[DFT (PBEsol)] (001) Ba2CuO3 surface in #71, d_slab = 6.5 Å: mean distance to the nearest neighbour = 2.184 Å, distance between the film's outermost nuclei = 3.806 Å, shortest distance between two atoms = 1.896 Å
[DFT (PBEsol)] (100) O4TaW surface in #65, d_slab = 10.5 Å: mean distance to the nearest neighbour = 1.969 Å, distance between the film's outermost nuclei = 9.807 Å, shortest distance between two atoms = 1.873 Å
[DFT (PBEsol)] (001) N5Ti3Zr2 surface in #12, d_slab = 9.8 Å: mean distance to the nearest neighbour = 2.052 Å, distance between the film's outermost nuclei = 8.708 Å, shortest distance between two atoms = 1.966 Å
[DFT (PBE)] (11-20) Pb3SeTe2 surface in #164, d_slab = 4.6 Å: mean distance to the nearest neighbour = 2.953 Å, distance between the film's outermost nuclei = 2.492 Å, shortest distance between two atoms = 2.851 Å
[DFT (PBEsol)] SnSiO4 in Pmn21, (100) surface, 7.4 Å film: mean distance to the nearest neighbour = 1.825 Å, distance between the film's outermost nuclei = 6.684 Å, shortest distance between two atoms = 1.636 Å
[DFT (PBE)] corundum-type Ti2O3 in R-3c, (0001) surface, 9.3 Å film: mean distance to the nearest neighbour = 1.946 Å, distance between the film's outermost nuclei = 8.002 Å, shortest distance between two atoms = 1.833 Å
[DFT (PBEsol)] (010) C2TiZr surface in #59, d_slab = 6.8 Å: mean distance to the nearest neighbour = 2.180 Å, distance between the film's outermost nuclei = 4.541 Å, shortest distance between two atoms = 2.088 Å
[DFT (PBEsol)] (001) C49 titanium disilicide surface, d_slab = 3.6 Å: mean distance to the nearest neighbour = 2.442 Å, distance between the film's outermost nuclei = 1.970 Å, shortest distance between two atoms = 2.361 Å
[DFT (PBE)] (11-20) GaInN2 surface in #160, d_slab = 6.8 Å: mean distance to the nearest neighbour = 1.963 Å, distance between the film's outermost nuclei = 5.466 Å, shortest distance between two atoms = 1.876 Å
[r2SCAN meta-GGA] (11-20) SeTe4Zn5 surface in #160, d_slab = 6.4 Å: mean distance to the nearest neighbour = 2.540 Å, distance between the film's outermost nuclei = 4.688 Å, shortest distance between two atoms = 2.384 Å
[r2SCAN meta-GGA] (001) rock-salt indium nitride surface in #225, d_slab = 4.7 Å: mean distance to the nearest neighbour = 2.304 Å, distance between the film's outermost nuclei = 2.321 Å, shortest distance between two atoms = 2.304 Å
[rev-vdW-DF2] AsGe2V in #160, 2D sheet, 1L: mean distance to the nearest neighbour = 2.493 Å, height between the outermost atoms = 4.153 Å, lattice constant a = 3.664 Å
[r²SCAN+D3(BJ)] AsBrW in #186, 2D sheet, 3-layer: mean distance to the nearest neighbour = 2.572 Å, height between the outermost atoms = 17.13 Å, mean spacing of the layers = 6.805 Å
[DFT (PBEsol)] (11-20) Al6LaY surface in #187, d_slab = 9.6 Å: mean distance to the nearest neighbour = 2.818 Å, distance between the film's outermost nuclei = 9.024 Å, shortest distance between two atoms = 2.706 Å
[DFT (PBE)] (10-10) Al5Mo surface in #182, d_slab = 8.5 Å: mean distance to the nearest neighbour = 2.679 Å, distance between the film's outermost nuclei = 7.144 Å, shortest distance between two atoms = 2.612 Å
[DFT (PBEsol)] IrCuAl4 in I422, (100) surface, 9.0 Å film: mean distance to the nearest neighbour = 2.470 Å, distance between the film's outermost nuclei = 7.875 Å, shortest distance between two atoms = 2.430 Å
[DFT (PBEsol)] SrZrO3 (strontium zirconate) in #62, (100) face, d_slab = 11.6 Å: mean distance to the nearest neighbour = 2.111 Å, distance between the film's outermost nuclei = 10.59 Å, shortest distance between two atoms = 1.926 Å
[DFT (PBE)] (110) LiPS3 surface in #12, d_slab = 22.5 Å: mean distance to the nearest neighbour = 2.137 Å, distance between the film's outermost nuclei = 20.90 Å, shortest distance between two atoms = 1.968 Å
[DFT (PBEsol)] (010) BCoFe surface in #46, d_slab = 5.0 Å: mean distance to the nearest neighbour = 1.988 Å, distance between the film's outermost nuclei = 4.025 Å, shortest distance between two atoms = 1.883 Å
[DFT-LDA] (100) GeMoSi surface in #31, d_slab = 10.1 Å: mean distance to the nearest neighbour = 2.495 Å, distance between the film's outermost nuclei = 8.583 Å, shortest distance between two atoms = 2.437 Å
[DFT (PBE)] Al4P2S3, (11-20) surface slab, thickness t ≈ 8 Å (ordered-cell indices), O substitution at the outermost S sites: mean distance to the nearest neighbour = 2.193 Å, height between the outermost atoms = 7.560 Å, distance from a replaced site to the nearest atom of the rest of the film = 1.873 Å
[DFT (PBEsol)] (100) AsBaFe2P surface in #107, d_slab = 3.8 Å: mean distance to the nearest neighbour = 2.420 Å, distance between the film's outermost nuclei = 3.953 Å, shortest distance between two atoms = 2.168 Å
[PBE+D3(BJ)] CuInP2Se6 (CIPSe) in #163, 2D sheet, 1L: mean distance to the nearest neighbour = 2.316 Å, height between the outermost atoms = 3.427 Å, lattice constant a = 6.360 Å
[DFT (PBE)] (110) B2 CoFe surface in #221, d_slab = 6.0 Å: mean distance to the nearest neighbour = 2.424 Å, distance between the film's outermost nuclei = 4.042 Å, shortest distance between two atoms = 2.385 Å